DFT results

PET-OMAD-S+D3(BJ) (machine-learned potential) gives a sheet of BiSbBr6 in R3 (1 layer) a cleavage energy of 0.28 J m-2.
PET-OMAD-S+D3(BJ) (machine-learned potential) predicts that a two-dimensional crystal of gallium monosulfide (GaS) in R3m (number of layers: 4) has a cleavage energy of 0.47 J m-2.
PET-OMAD-S+D3(BJ) (machine-learned potential) gives a two-dimensional crystal of In<sub>2</sub>Ga<sub>4</sub>Se<sub>3</sub>S<sub>3</sub> in Cm (number of layers: 2) a cleavage energy of 0.47 J m-2.
PBE+D3(BJ) predicts that a two-dimensional crystal of Zn<sub>2</sub>PBr in P3m1 (number of layers: 3) has a cleavage energy of 0.33 J m-2.
DFT-LDA gives a two-dimensional crystal of β-molybdenum(IV) telluride (layer number N = 1) a cleavage energy of 0.24 J m-2.
PBE+D3(BJ) gives a two-dimensional crystal of Al<sub>2</sub>PbGeI<sub>2</sub> in P3m1 (layer number N = 1) a cleavage energy of 0.32 J m-2.
rev-vdW-DF2 gives a two-dimensional crystal of chromium(III) oxide chloride (CrOCl) in Pmmn (number of layers: 2) a cleavage energy of 0.23 J m-2.
PBE+D3(BJ) gives a sheet of Hf4Se4Te3S in P3m1 (1 layer) a cleavage energy of 0.43 J m-2.
PBE+D3(BJ) predicts that a two-dimensional crystal of Al<sub>2</sub>TeSe in R3m (number of layers: 2) has a cleavage energy of 0.30 J m-2.
PBE+D3(BJ) predicts that a two-dimensional crystal of Hf<sub>2</sub>P<sub>3</sub>I<sub>3</sub> in Pm (layer number N = 1) has a cleavage energy of 0.55 J m-2.
PBEsol+D3(BJ) predicts that a sheet of Ga2TeSe in P3m1 (3 layers) has a cleavage energy of 0.51 J m-2.
PBE+D3(BJ) gives a two-dimensional crystal of 3R-tungsten(IV) sulfide (number of layers: 3) a cleavage energy of 0.59 J m-2.
rev-vdW-DF2 gives a sheet of Cr3AlO4Cl4 in Amm2 (2 layers) a cleavage energy of 0.23 J m-2.
PBE+D3(BJ) predicts that a two-dimensional crystal of RuOCl<sub>2</sub> in Immm (number of layers: 3) (remark: doubtful) has a cleavage energy of 0.11 J m-2.
DFT-LDA predicts that a sheet of SnGe3I8 in R-3m (3 layers) has a cleavage energy of 0.14 J m-2.
PBE+D3(BJ) gives a two-dimensional crystal of RhAsI in P3m1 (number of layers: 2) a cleavage energy of 0.83 J m-2.
PBE+D3(BJ) gives a sheet of Sb4SeTe5 in Cm (2 layers) a cleavage energy of 0.47 J m-2.
r2SCAN+rVV10 gives a two-dimensional crystal of CdI2-type iron dibromide (number of layers: 4) a cleavage energy of 0.24 J m-2.
SevenNet-0+D3(BJ) (machine-learned potential) gives a sheet of BiSbTe3 in Cm (2 layers) a cleavage energy of 0.43 J m-2.
PBE+D3(BJ) gives a two-dimensional crystal of SnMoS<sub>2</sub>Se<sub>2</sub> in Cm (number of layers: 2) a cleavage energy of 0.50 J m-2.
PBE+D3(BJ) predicts that a two-dimensional crystal of Sn<sub>4</sub>SSe<sub>7</sub> in Pm (number of layers: 2) has a cleavage energy of 0.38 J m-2.
DFT-LDA predicts that a two-dimensional crystal of scandium trichloride (ScCl<sub>3</sub>) in R-3 (number of layers: 4) has a cleavage energy of 0.16 J m-2.
PBE+D3(BJ) predicts that a two-dimensional crystal of SnSSe in Cm (layer number N = 1) has a cleavage energy of 0.34 J m-2.
DFT-LDA predicts that a sheet of 1T-TiTe2 in P-3m1 (5 layers) has a cleavage energy of 0.47 J m-2.
PET-MAD-S 1.6+D3(BJ) (machine-learned potential) predicts that a two-dimensional crystal of indium gallium selenide In<sub>5</sub>GaSe<sub>6</sub> in Cm (number of layers: 2) has a cleavage energy of 0.30 J m-2.
PBE+D3(BJ) predicts that a two-dimensional crystal of orthorhombic tungsten(IV) telluride (layer number N = 1) has a cleavage energy of 0.57 J m-2.
DFT-LDA predicts that a two-dimensional crystal of tungsten molybdenum telluride WMoTe<sub>4</sub> in Pmn2<sub>1</sub> (number of layers: 2) (remark: doubtful: it includes the strain energy of another functional's geometry) has a cleavage energy of 0.23 J m-2.
DFT-LDA gives a two-dimensional crystal of r-boron nitride in R3m (number of layers: 2) a cleavage energy of 0.16 J m-2.
PBE+D3 predicts that a sheet of SnGeSb4Te8 in Cm (2 layers) has a cleavage energy of 0.48 J m-2.
r2SCAN+D3(BJ) gives a sheet of NbSnS3Se in Cm (2 layers) a cleavage energy of 0.34 J m-2.
rev-vdW-DF2 predicts that a sheet of Ge2Al2S5 in P-3m1 (2 layers) has a cleavage energy of 0.31 J m-2.
rev-vdW-DF2 gives a two-dimensional crystal of CdP<sub>2</sub>SnS<sub>6</sub> in R-3 (number of layers: 2) a cleavage energy of 0.27 J m-2.